Crystal  Space group  Case  Functional  Remark  Result
Al₂In₄P₂As₃Sb  P1, triclinic  -  HSE  doubtful: it includes the strain energy of another functional's geometry  mixing enthalpy with respect to Cm Al₆P₂As₃Sb and Cm In₆P₂As₃Sb -1.848 meV atom⁻¹
galena (PbS)  Fm-3m  neutral S vacancy, 32-atom cell, S-rich  GGA-PBEsol  -  formation energy 2.07 eV
ordered Nb₃Al₀.₅In₀.₅  Pm3̄, cubic  -  GGA-PBEsol  -  density of states within about 0.4 eV of the Fermi energy 1.249 states/eV per atom; ω_max(Γ) of the simulation cell 283.8 cm⁻¹
ordered CdS₀.₈Se₀.₂  R3m, rhombohedral  (112̄0) slab, t_film = 6.3 Å  GGA-PBE  -  ⟨d_NN⟩ 2.524 Å; height difference between the highest and lowest nuclei in the film 4.789 Å; separation of the closest pair of atoms 2.485 Å